{"compound": "a-InGaO (In:Ga = 2:1)", "system": "Ga atom (bonded to 4 O at 1.80 to 1.97 Å), defect-free, quenched sample 5", "method": "LAK on r2SCAN geometries", "remark": "such values missed their lab check; a learned potential made the glass", "quadrupole coupling C_Q of ⁷¹Ga [MHz]": 30.9}
{"compound": "amorphous Ga2O3", "system": "Ga atom (bonded to 4 O; 3.45 Å from the defect) at an O vacancy with one H 2.5 Å away (charge -1; as H on metal; the missing O was bonded to 3 Ga; the metals nearest to the vacant site are Ga at 1.1 Å, Ga at 1.6 Å, Ga at 2.5 Å, Ga at 3.1 Å and Ga at 3.4 Å)", "method": "HSE06 on r2SCAN geometries", "remark": "such values missed their lab check; a learned potential made the glass; metals trap two of the electrons", "quadrupole coupling C_Q of ⁷¹Ga [MHz]": 27.1}
{"compound": "a-InGaO (In:Ga = 1:2)", "system": "Ga atom (bonded to 4 O; 3.70 Å from the defect) at an O vacancy holding two H (charge 0; as two H on metals; the missing O was bonded to 3 Ga; nearest metals Ga at 1.9 Å, Ga at 2.3 Å, Ga at 2.7 Å, Ga at 3.0 Å and Ga at 3.3 Å)", "method": "LAK on r2SCAN geometries", "remark": "such values missed their lab check; a learned potential made the glass; includes a lasting rearrangement of the glass", "quadrupole coupling C_Q of ⁷¹Ga [MHz]": -14.0}
{"compound": "amorphous 1:4:1 indium-gallium-zinc oxide", "system": "Ga atom (bonded to 6 O; 3.85 Å from the defect) at an O vacancy holding two H (charge 0; as two H on metals; the missing O was bonded to 1 In, 1 Ga and 1 Zn; nearest metals Ga at 1.7 Å, Zn at 2.1 Å, In at 2.3 Å, Ga at 3.3 Å and Ga at 3.7 Å)", "method": "HSE06 on r2SCAN geometries", "remark": "such values missed their lab check; a learned potential made the glass", "quadrupole coupling C_Q of ⁷¹Ga [MHz]": -27.1}
{"compound": "amorphous In-Ga oxide (In:Ga = 1:5)", "system": "Ga atom (neighbours O at 1.81, 1.84 and 1.87 Å; H at 1.57 Å; nearest metal Ga at 2.94 Å; 1.57 Å from the defect) at interstitial H (charge -1; as H on metal; nearest metals Ga at 1.6 Å, Ga at 2.3 Å, Ga at 2.4 Å, Ga at 2.9 Å and In at 3.2 Å)", "method": "HSE06 on r2SCAN geometries", "remark": "such values missed their lab check; a learned potential made the glass; usually not the lowest form at this charge", "quadrupole coupling C_Q of ⁷¹Ga [MHz]": -15.9, "field-gradient asymmetry η": 0.34}
{"compound": "amorphous 2:3:1 indium-gallium-zinc oxide", "system": "Ga atom (bonded to 5 O; 3.63 Å from the defect) at interstitial H (charge -1; as a hydroxyl; nearest metals Ga at 2.4 Å, Zn at 2.6 Å, In at 2.8 Å, Ga at 3.0 Å and Ga at 3.1 Å)", "method": "HSE06 on r2SCAN geometries", "remark": "such values missed their lab check; a learned potential made the glass; metals trap two of the electrons, and in HSE06 such forms are almost never as stable as charge +1; includes a lasting rearrangement of the glass; the sign means little, as η is near 1", "quadrupole coupling C_Q of ⁷¹Ga [MHz]": -25.8}
{"compound": "a-GaZnO (Ga:Zn = 1:1)", "system": "Ga atom (neighbours O at 1.80, 1.87 and 1.94 Å; H at 1.61 Å; nearest metal Ga at 3.19 Å; 1.61 Å from the defect) at an O vacancy holding two H (charge +2; as one H on metal and a hydroxyl; the missing O was bonded to 2 Ga and 1 Zn; nearest metals Ga at 1.8 Å, Zn at 2.2 Å, Ga at 2.9 Å, Zn at 3.1 Å and Ga at 3.2 Å)", "method": "r2SCAN", "remark": "such values missed their lab check; a learned potential made the glass", "quadrupole coupling C_Q of ⁷¹Ga [MHz]": 15.5, "field-gradient asymmetry η": 0.79}
{"compound": "a-GaZnO (Ga:Zn = 5:1)", "system": "Ga atom (bonded to 5 O at 1.91 to 1.98 Å), defect-free, quenched sample 7", "method": "LAK on r2SCAN geometries", "remark": "such values missed their lab check; a learned potential made the glass", "quadrupole coupling C_Q of ⁷¹Ga [MHz]": 20.8}